LiHg3 in P63/mmc, No. 194 | r²SCAN | volume 21.5 Å³ per atom
NiPt3S4 in P42/m, No. 84 | r²SCAN | density 9.68 g/cm³ | energy above competing phases 12 meV/atom | cohesive energy 4.70 eV/atom
CrOCl in Pmmn, No. 59 | PBE+U (remark: the magnetic order is undecided) | largest atomic moment 2.51 μB | magnetisation 0.63 T | lead of parallel spins over the best other order 0.0 meV per magnetic atom
Hf2Ir2PtZn in P-3m1, No. 164 | r²SCAN | density 16.77 g/cm³ | energy above competing phases 85 meV/atom | cohesive energy 6.54 eV/atom | states at Fermi level 0.61 per eV per atom
FeCrF6 in R-3 | r2SCAN+U | largest atomic moment 4.10 μB | magnetisation 0.24 T | lead of parallel spins over the best other order -34 meV per magnetic atom
GeSbAsTe in R3m | vdW-DF3-opt2 | formation energy -0.03 eV per atom
marcasite-type RuSb2 in Pnnm | r²SCAN | density 8.87 g/cm³ | energy above competing phases -139 meV/atom | cohesive energy 4.08 eV/atom [lab value: density = 9.063 g/cm³ (loellingite, 298 K)]
2H-MoSe2 | r2SCAN+rVV10 | density 6.81 g/cm³ | energy above competing phases -241 meV/atom | cohesive energy 4.56 eV/atom [lab value: density = 6.9 g/cm³, cohesive energy = 4.55 eV per atom (heats of formation)]
wurtzite BeO in P63mc, No. 186 | r²SCAN | strongest Raman line above 50 cm⁻¹ 695 cm⁻¹ | scattering efficiency of the strongest Raman line above 50 cm⁻¹ 5.6 10⁻⁹ per cm and steradian | scattering efficiency of all the Raman lines above 50 cm⁻¹, longitudinal ones aside 13.4 10⁻⁹ per cm and steradian | share of the strongest Raman line in the spectrum's area 42 % | highest vibration at Γ, without the longitudinal shift 897 cm⁻¹ [lab value: highest zone-centre phonon = 1097 cm⁻¹ (bromellite, Raman)]
LiSr2ReO6 in I4/m, No. 87, gap: G0W0 | the Bethe-Salpeter equation (on r2SCAN's bands) | binding energy of the lowest singlet exciton by the Bethe-Salpeter equation 1.134 eV | height of the first bright exciton above the lowest singlet 523 meV | separation of the lowest singlet from the first that isn't dark 444 meV | total oscillator strength of the first bright exciton 0.33 per nm³ | best-polarised oscillator strength of the first bright exciton 1.0 per nm³ | height of the lowest singlet exciton above the lowest triplet 475.0 meV
LiCuFeF6 in P42nm, No. 102 | r2SCAN+U | spin polarisation of a current along its best direction 0.0 % | largest altermagnetic splitting 0.00 eV | mean altermagnetic splitting 0.000 eV | lead of the best altermagnetic order over the best other -4.1 meV per magnetic atom
Ta2WRh in Fm-3m, No. 225 | r²SCAN | net magnetic moment 0.00 μB per atom
alpha″-Fe8N | r²SCAN | largest atomic moment 3.02 μB | magnetisation 2.43 T | size of the spin polarisation at Fermi level 39 % | lead of parallel spins over the best other order 143 meV per magnetic atom [lab value: ordered moment = 2.8 μB (α'', powder, for Fe, 298 K, average over Fe sites, approximate, neutron diffraction), saturation magnetisation = 2.3 T (α'' tetragonal, bulk)]
NbBr5 in C2/m, No. 12 | r²SCAN | formation energy -1.03 eV per atom [lab value: NbBr5 (monoclinic): formation enthalpy = -556 kJ/mol, or -0.96 eV/atom (298 K)]
BaBiF6 in C2, No. 5 | a fit to the RPA's screening (on r2SCAN's bands) | inverse range of the screening 1.36 Å⁻¹
ordered ThSe1.5S0.5 in Pmn21, No. 31 | r2SCAN+rVV10 | density 8.27 g/cm³ | cohesive energy 6.11 eV/atom